First-principles data

AlPd9Zr2 (P4/mmm) | DFT-r2SCAN | cell parameter a: 3.972 angstrom | lattice parameter c: 11.79 angstrom
ilmenite-type ZnTiO3 (R-3), Na substituting for Zn, 1 in 8 | DFT-r2SCAN | cell parameter a: 5.083 angstrom | lattice parameter c: 13.95 angstrom | mean distance between the dopant and its 6 nearest neighbours: 2.252 angstrom | per-atom volume change ΔV/V_0: 1.029 %
CuAlSTe (I212121), Ge substituting for Al, 1 in 8 | DFT-r2SCAN | cell parameter a: 5.714 angstrom | cell parameter along the b axis: 5.705 angstrom | lattice parameter c: 11.21 angstrom | mean distance between the dopant and its 4 nearest neighbours: 2.588 angstrom | per-atom volume change ΔV/V_0: 0.982 %
ScCr2Te4 (C2/m) | DFT-r2SCAN | cell parameter a: 14.84 angstrom | cell parameter along the b axis: 4.026 angstrom | lattice parameter c: 7.119 angstrom | D_calc: 5.848 g/cc | mean NN distance: 2.794 angstrom | β (conventional cell): 118.3 deg